Computed values

crystal, space group, functional, average distance from Al to its 3 nearest neighbors [Å]
BiAl3O6, "C2, no. 5", DFT (PBEsol), 1.766